DFT results

Formula, Symmetry, System, lab value, Functional, Remark, Result
Mn(O2)(OH)2·2H2O, P21/c, -, -, r2SCAN+U+rVV10, -, net spin moment 0.00 μB per atom
MoHf3As6, Pmc21, -, -, r2SCAN+rVV10, -, ρ 9.76 g/cm3; energy relative to competing phases 54 meV/atom; crystal binding energy relative to isolated atoms 5.21 eV/atom; total DOS at the Fermi energy 0.14 per eV per atom
Ag3ScZrTe5, P21/m, -, -, r2SCAN+rVV10, -, ρ 6.93 g/cm3; energy relative to competing phases 22 meV/atom; crystal binding energy relative to isolated atoms 3.91 eV/atom
Ga2ScN3, R3m, -, -, r²SCAN, -, net spin moment 0.00 μB per atom
SnSrN2, R-3m, -, -, r²SCAN, -, formation energy -0.41 eV/atom
CsCl-type CdO, -, -, -, G0W0 from HSE06 with spin-orbit coupling, -, signed inversion gap at the G0W0 level (negative when bands are inverted) 0.73 eV; energy margin of the topological classification (G0W0) 0.73 eV
Ti5K2Se8, P2/m, -, -, r²SCAN, -, ρ 4.73 g/cm3; energy relative to competing phases 42 meV/atom; crystal binding energy relative to isolated atoms 4.40 eV/atom; total DOS at the Fermi energy 0.27 per eV per atom
Cs2ZnSn, Cmcm, "temperature: 300, doping: 20", -, a constant relaxation time in r2SCAN with spin-orbit coupling, -, "constant-relaxation-time thermoelectric power for 10²⁰ electrons/cm³ at 300 K -164 μV K⁻¹; S (p-type, 10²⁰ cm⁻³, 300 K, constant τ) 231 μV K⁻¹"
WTa3Zr2, R-3m, -, -, r²SCAN, -, net spin moment 0.00 μB per atom
CsMgB3F12, R-3, -, -, r²SCAN, -, energy relative to competing phases 0 meV/atom
(100)-oriented AlMnTa surface, Cmcm, -, -, r²SCAN, -, work function Φ 4.08 eV
(231)-oriented IrFe4 surface, I4/m, -, -, r²SCAN, -, work function Φ 4.36 eV
Ag3SbO3, P-31m, -, -, r2SCAN+rVV10, -, volume 15.0 Å^3/atom
GeNb2O5, P-1, without spin polarization, -, r²SCAN, -, formation energy -2.42 eV/atom
FeCs2H8, I-42m, -, -, r²SCAN, -, H2 release energy 0.20 eV per molecule; first-step weight loss due to H2 release 0.61 %
Mn3Hf2SiH3, R3m, -, -, r²SCAN, -, elastic shear modulus 104 GPa; E 251 GPa
orthorhombic FeNdO3, -, -, "ordered moment = 4.6 μB (orthorhombic perovskite, for Fe, neutron diffraction), saturation magnetisation = 0.006195 T (weak ferromagnetism of canted antiferromagnet)", r²SCAN, 4f moments left out, largest atomic magnetic moment 3.80 μ_B; magnetic polarization J 0.00 T; ferromagnetic stabilization energy relative to the lowest competing magnetic order -298 meV per magnetic atom
VO, P2/c, -, -, r2SCAN+U, -, elastic shear modulus 107 GPa; E 267 GPa
Sc3Rh3P2S, P-62m, -, -, r²SCAN, -, volume 15.2 Å^3/atom
Ru3ScGe, Fm-3m, -, -, r²SCAN, -, formation energy -0.33 eV/atom
Ag7Sb, P4/mmm, -, -, r2SCAN+rVV10, -, volume 17.9 Å^3/atom
Ce2YH6, I4/mmm, -, -, HSE06, -, calculated energy gap 0.00 eV
VCdCaO3Te, P21, -, -, r²SCAN, the magnetic order is undecided, net spin moment 0.16 μB per atom
Cr3Mn2, I4/mmm, (112) surface, -, r2SCAN+rVV10, -, work function Φ 4.13 eV